First-principles data

| formula | space group | method | result |
|---|---|---|---|
| vanadium gallium carbide V6Ga2C | #139 | PBEsol | ΔEf -0.3 eV atom⁻¹ |
| NiCu3Al intermetallic | #107 | AM05 | D(E) averaged from about 0.2 eV below to about 0.2 eV above EF 0.437 states/eV per atom |